compound  space group  method  remark  result
film of monoclinic niobium pentoxide (001) on tin selenide (100) [Pnma]  -  r2SCAN+rVV10  -  work of separation 0.293 J/m²; shortest distance across 2.32 Å; interface dipole 0.494 eV
InGaAs (In content 12.5%)/In₀.₃₁₂₅Al₀.₁₂₅Ga₀.₅₆₂₅As₀.₈₇₅P₀.₁₂₅ heterostructure, coherently strained to (001)-oriented GaAs  -  HSE06 + spin-orbit coupling  -  electron barrier from the first layer into the second 0.0788 eV; hole barrier from the first layer into the second 0.0591 eV; theoretical first layer's gap 1.09 eV; theoretical second layer's gap 1.23 eV
In0.75Ga0.25As/AlAs0.75Sb0.25 on In0.25Al0.75As(001)  -  HSE06 + spin-orbit coupling  -  electron barrier from the first layer into the second 0.815 eV; hole barrier from the first layer into the second 0.330 eV; theoretical first layer's gap 0.468 eV; theoretical second layer's gap 1.61 eV
gallium nitride/AlGaN (Al content 37.5%) heterostructure, coherently strained to (0001)-oriented AlN  -  HSE06 + spin-orbit coupling  -  electron barrier from the first layer into the second 0.452 eV; theoretical first layer's gap 3.32 eV; theoretical second layer's gap 4.13 eV
cubic strontium titanate (100) covered by hexagonal Ti₂AlC(0001)  -  r2SCAN+rVV10 with HSE06 band edges  this method failed a lab check: a barrier's change between two metals on one substrate  electron barrier 0.0786 eV; hole barrier 3.26 eV
vertical PtTeSe/molybdenum diselenide heterostructure of monolayers  -  HSE06 with r2SCAN's spin-orbit shift  -  theoretical lower sheet's gap 1.79 eV; theoretical upper sheet's gap 1.13 eV
Ia-3 Y2O3(110) on Fm-3m PbS(110)  -  r2SCAN+rVV10  -  work of separation 0.812 J/m²; shortest distance across 2.25 Å; interface dipole -1.03 eV
CsScHf₃Zr₈N₁₆  P-3m1  r2SCAN meta-GGA  -  mass that the first step takes up as Cu 45.7 %
PbTiO3/K0.5Na0.5SbO3 on LSAT(001)  -  a dielectric-dependent hybrid + spin-orbit coupling  -  hole barrier from the first layer into the second 1.98 eV; theoretical first layer's gap 2.30 eV; theoretical second layer's gap 2.82 eV
P63/mmc V2AlC(0001) on R-3c GaF3(0001)  -  r2SCAN+rVV10 with HSE06 band edges  this method failed a lab check: a barrier's change between two metals on one substrate  electron barrier 1.21 eV; hole barrier 6.55 eV
film of tetragonal tin(101) on cubic beryllium sulfide (110)  -  r2SCAN+rVV10  -  shortest distance across 2.65 Å; interface dipole -0.696 eV
Y₃P  P6₃/mmc  DFT (PBEsol)  -  shear modulus 28 GPa; Young's modulus 71 GPa
HoMgPt  P-62m  r2SCAN meta-GGA  -  density 10.22 g/cm³; energy above competing phases 10 meV/atom; states at Fermi level 0.73 per eV per atom
Ca₂TbMgMn₃As₃O₃  P4/nmm  r2SCAN meta-GGA  -  density 5.32 g/cm³; energy above competing phases 98 meV/atom
tetragonal calcium molybdate (001)/titanium dioxide (112) [I4₁/amd] interface  -  r2SCAN+rVV10 with HSE06 band edges  -  valence offset (film less substrate) -0.781 eV; conduction offset (film less substrate) 0.446 eV
film of cubic strontium zirconate (100) on hexagonal tungsten diselenide (0001)  -  r2SCAN+rVV10  -  work of separation 0.501 J/m²; shortest distance across 3.04 Å; interface dipole 0.101 eV